DFT results

zinc-blende InP in F-43m, point defect B_{P}, 1×10^20 uncharged defects per cm³, each with 2 unpaired electrons by HSE06 (partly with r²SCAN force constants) + T-matrix and Boltzmann transport (remark: the same calculation in r2SCAN missed its lab check; leaves out scattering by the defect's spin or reorientation; rough, as its electronic state depends on the k-points) => mean phonon-defect scattering rate from the force-constant change alone (0.5 THz) 10 ns⁻¹, mean phonon-defect scattering rate from the force-constant change alone (1 THz) 71 ns⁻¹, mean phonon-defect scattering rate from the force-constant change alone (1.5 THz) 35 ns⁻¹, mean phonon-defect scattering rate from the force-constant change alone (2 THz) 46 ns⁻¹, mean phonon-defect scattering rate from the force-constant change alone (3 THz) 51 ns⁻¹
sphalerite ZnSe, point defect H_{Se}, 1E20 defects/cm3 of charge +1, H relaxes away from the ideal site, phonon scattering by carriers not included by r²SCAN + T-matrix and Boltzmann transport (remark: this method missed its lab check on dopants that give free carriers; the defect's scattering is probably a little low) => mean phonon-defect scattering rate from the force-constant change alone (0.5 THz) 0.29 ns⁻¹, mean phonon-defect scattering rate from the force-constant change alone (1 THz) 11 ns⁻¹, mean phonon-defect scattering rate from the force-constant change alone (1.5 THz) 100 ns⁻¹, mean phonon-defect scattering rate from the force-constant change alone (2 THz) 67 ns⁻¹, mean phonon-defect scattering rate from the force-constant change alone (3 THz) 63 ns⁻¹
wurtzite ZnO, point defect Fe_{i}, defect charge +2, spin moment 4 μ_B, concentration 1·10²⁰ cm⁻³, neglecting scattering by free electrons and holes by PBEsol (partly with r²SCAN force constants) + T-matrix and Boltzmann transport (remark: the same calculation in r2SCAN missed its lab check on dopants that give free carriers; the defect's scattering is probably a little low; leaves out scattering by the defect's spin or reorientation; sensitive to a small gap between the defect's levels) => mean phonon-defect scattering rate from the force-constant change alone (1.5 THz) 18 ns⁻¹, mean phonon-defect scattering rate from the force-constant change alone (2 THz) 42 ns⁻¹, mean phonon-defect scattering rate from the force-constant change alone (3 THz) 88 ns⁻¹, mean phonon-defect scattering rate from the force-constant change alone (4 THz) 93 ns⁻¹
ZnInGaO4 in R3m, Li on In's site, ordered model, charge -2, no free-carrier scattering, 1e20 defects/cm³ by r²SCAN + T-matrix and Boltzmann transport (remark: this method missed its lab check on dopants that give free carriers; the defect's scattering is probably a little low; the real, disordered material conducts heat much less well; rough, as an atom is too loosely held to be harmonic) => mean phonon-defect scattering rate from the force-constant change alone (0.5 THz) 0.068 ns⁻¹